rev-vdW-DF2 run on hydroxylated (101) face of α-cristobalite SiO2 with 4.9 OH nm⁻² present as single silanols, band of the bend of OH bonded to Si (mixed with the Si-O stretch of OH bonded to Si; motion of the slab's own bonds; the lower in wavenumber of 2 such; one mode per cell) at the reacting site before the step Zn-O-H* + Hf(NMe2)4 → Zn-O-Hf(NMe2)3* + HNMe2 (earlier: ZnMe2 binds at O-H and loses Me as CH4, then H2O replaces the grafted group's Me with OH, releasing CH4), 1.6 nm² supercell (remark: not checked against measurements) finished: IR intensity per cell with the field normal to the surface = 3.2 km/mol
DFT (PBEsol) run on OH–Si(111) with one OH on every atop site, band of the O-H stretch of OH bonded to Si (5 modes per cell) at the reacting site before the step O-H* + MoO2Cl2 → O-MoO2Cl* + HCl, 1.2 nm² supercell (remark: not checked against measurements; an idealized termination) finished: IR intensity per cell with the field normal to the surface = 73 km/mol
rev-vdW-DF2 run on β-Si3N4(0001) with 6.0 NH2 and 6.0 NH per nm², band of the symmetric B-H stretch of BH2 bonded to B and N (2 modes per cell) at the reacting site after the step N-H* + B2H6 → N-B2H5* + H2, 1.5 nm² cell (remark: not checked against measurements; the product may have lower forms) finished: IR intensity per cell with the field normal to the surface = 17 km/mol